Crystal  Case  Method  Remark  Result
the gas-phase dissociative electron attachment e⁻ + P2H4 → PH2PH⁻ + H  parent molecule: diphosphane  ωB97M-V//ωB97X-D3(BJ)  not checked against measurements  reaction threshold energy from thermochemistry at 0 K 1.79 eV
cleavage of adsorbed SiClOCH(CH3)2 into adsorbed SiOCH(CH3)2 and one Cl adatom on the Si-terminated (021) face of TiSi2 in the C49 structure (lattice constants ordered a < c < b)  -  r2SCAN+rVV10//rev-vdW-DF2  not checked against measurements  energy of reaction with all species adsorbed separately -0.62 eV